Simulation summary

hybrid DFT (HSE06) predicts that the (110) surface of Hf2CrIn in P4/mmm (4.6-Å-thick slab) (remark: doubtful: the cells may be in different spin or electronic states, so their differences needn't come from the stated change) has a work function φ of 4.20 eV.

rev-vdW-DF2 predicts that the (001) surface of PdAu2Sn2 in C2/c (6.6 Å film) has a work function φ of 4.34 eV.

rMS-RPBEl predicts that the (11-20) surface of TaNiCu in P-6m2 (4.1-Å-thick slab) has a work function φ of 4.49 eV.

DFT (r2SCAN) predicts that the (110) surface of Ti2RuRh in Fm-3m (8.6-Å-thick slab) has a work function φ of 4.48 eV.